First-principles data

## trigonal Y₃PdAg₂ in P3̄m1
r²SCAN results
volume: 23.0 Å³/atom

## orthorhombic CrGaS₃ in Cmc2₁
optB88-vdW+U results
largest spin moment on one atom: 3.074 μB

## Hf2Zr2O in P-3m1
HSE results
formation energy: -1.00 eV/atom

## orthorhombic LuY₂N₃ in Imm2
MVS results
calculated band gap: 2.62 eV